Compound & Space group & Method & Mean Bader atomic volume of radium [Å3] & Mean Bader atomic volume of palladium [Å3] & Mean Bader atomic volume of fluorine [Å3] \\
\hline
RaPdF6 & R-3m & r2SCAN & 26.4 & 10.4 & 14.3 \\